At the r²SCAN level, the Rh-Pt-Cu compound RhPt₆Cu in C2/m, no. 12 shows a Rh local moment of 0.79 Bohr magnetons and a Cu local moment of 0.04 Bohr magnetons.
According to r²SCAN, Rb3Mn2H9 in R-3c has a ΔE_hull of 7 meV per atom, a cohesive energy Ec of 2.32 eV/atom and a calculated density of 2.76 g cm⁻³.
According to r²SCAN+rVV10, C₁₆H₁₂N₆S₄Zn in P1̄, no. 2 has a shortest N–H bond length of 1.01 Å, a shortest C–H bond length of 1.08 Å, a shortest C–N bond length of 1.18 Å, a dNN(C–C) of 1.39 Å, a shortest C–S bond length of 1.60 Å and a shortest Zn–N bond length of 1.93 Å.
At the r²SCAN level, the tungsten molybdenum boride WMo₃B₄ in Amm2, no. 38 shows a density of states at the Fermi energy of 0.42 per eV per atom.